First-principles data

compound & space group & case & method & remark & result \\
\hline
NaCu3S2 & R-3m, No. 166 & - & r2SCAN & - & average DOS within approximately ±0.2 eV of the Fermi level 0.066 states/eV per atom \\
Ta2Mo2CN3 & P3m1 & -1% uniaxial strain along [0001] & r2SCAN & - & average DOS within approximately ±0.2 eV of the Fermi level 0.303 states/eV per atom; strain energy 2.375 meV per atom; uniaxial stress σ (positive in tension) -7.037 GPa \\
IrPt2Cu3 & Pmmm, No. 47 & - & PBEsol+SOC & - & average DOS within approximately ±0.2 eV of the Fermi level 0.715 states/eV per atom \\
NiCu2Sn4 & R-3m, No. 166 & -4.5% biaxial strain in the (0001) plane & MS0 & - & average DOS within approximately ±0.2 eV of the Fermi level 0.393 states/eV per atom \\
NiCo2Cu2Al & Imm2, No. 44 & on the lattice of IrCo2Cu2Al & PBEsol & - & average DOS within approximately ±0.2 eV of the Fermi level 0.901 states/eV per atom; spin polarization ratio near the Fermi energy -52.71 %; maximum local spin moment 1.528 μ_B \\
Mo4W5 & C2/m, No. 12 & -1% biaxial strain in the (001) plane & PBEsol & - & average DOS within approximately ±0.2 eV of the Fermi level 0.523 states/eV per atom; strain energy 5.701 meV per atom; mean in-plane stress σ_∥ (positive = tensile) -5.724 GPa \\
Hf2ZrTiSi4 & Pm & - & MS2 & - & average DOS within approximately ±0.2 eV of the Fermi level 0.249 states/eV per atom \\
Ti4MoCu3 & P4/mmm, No. 123 & -2.4% uniaxial strain along [100], other dimensions held & PBEsol & - & average DOS within approximately ±0.2 eV of the Fermi level 1.012 states/eV per atom; spin polarization ratio near the Fermi energy -1.33 %; maximum local spin moment 0.542 μ_B; strain energy 5.789 meV per atom; uniaxial stress σ (positive in tension) -5.076 GPa \\
La3RhAl3Sn2 & P-62m & - & r2SCAN & - & average DOS within approximately ±0.2 eV of the Fermi level 0.370 states/eV per atom \\
WSiSe & P4/nmm & - & HSEsol & - & average DOS within approximately ±0.2 eV of the Fermi level 0.329 states/eV per atom \\
Fe5Sn & P-3m1, No. 164 & - & PBEsol & - & average DOS within approximately ±0.2 eV of the Fermi level 0.797 states/eV per atom; spin polarization ratio near the Fermi energy -24.13 %; maximum local spin moment 2.429 μ_B \\
Fe2IrRh3Pt3 & Cm, No. 8 & - & PBEsol & not the ground state & average DOS within approximately ±0.2 eV of the Fermi level 1.217 states/eV per atom; spin polarization ratio near the Fermi energy 5.37 %; maximum local spin moment 2.890 μ_B \\
HfPdCu & I4mm, No. 107 & -0.5% biaxial strain in the (110) plane & HSE06 & - & average DOS within approximately ±0.2 eV of the Fermi level 0.284 states/eV per atom; mean magnitude of the group velocity on the Fermi surface 6.573 10⁵ m/s; strain energy 0.877 meV per atom; mean in-plane stress σ_∥ (positive = tensile) -1.806 GPa \\
La5Ag4Sn & P4/mmm, No. 123 & +3.38% shear strain between [110] and [001] & r2SCAN & - & average DOS within approximately ±0.2 eV of the Fermi level 0.893 states/eV per atom; strain energy 2.033 meV per atom; τ_shear 0.676 GPa \\
CaAg6Ge2 & P4/mmm & on the lattice of CaAg6Sn2 & HSE06 & - & average DOS within approximately ±0.2 eV of the Fermi level 0.242 states/eV per atom; arithmetic mean of the Voigt and Reuss shear moduli 17.54 GPa; VRH-averaged elastic modulus E 45.75 GPa; elastic modulus C11 73.14 GPa; elastic modulus C12 8.97 GPa; elastic modulus C13 30.91 GPa \\
RuRhP & F-43m, No. 216 & - & WC & - & average DOS within approximately ±0.2 eV of the Fermi level 0.980 states/eV per atom; mean magnitude of the group velocity on the Fermi surface 4.630 10⁵ m/s \\